{"compound": "amorphous InGaZnO4 with a low mass density of 4.75 g cm⁻³", "system": "Zn atom (bonded to 4 O; 3.18 Å from the defect) at an O vacancy holding one H (charge -1; as H on metal; the missing O was bonded to 1 Ga and 3 Zn; nearest metals Ga at 1.7 Å, Zn at 1.8 Å, Zn at 2.1 Å, Ga at 3.7 Å and In at 3.7 Å)", "method": "r2SCAN meta-GGA", "remark": "such values missed their lab check; a learned potential made the glass; it may ionize in a larger cell; metals trap two of the electrons, and in HSE06 such forms are almost never as stable as charge +1", "quadrupole coupling C_Q of ⁶⁷Zn [MHz]": 27.9, "field-gradient asymmetry η": 0.45}